1. HfCrN2 (P-3m1), at the lattice parameters of HfMoN2: GGA-PBE magnetic moment 0.6 μ_B/atom
2. antiperovskite ZnCo3C: GGA-PBE magnetic moment 0.2 μ_B/atom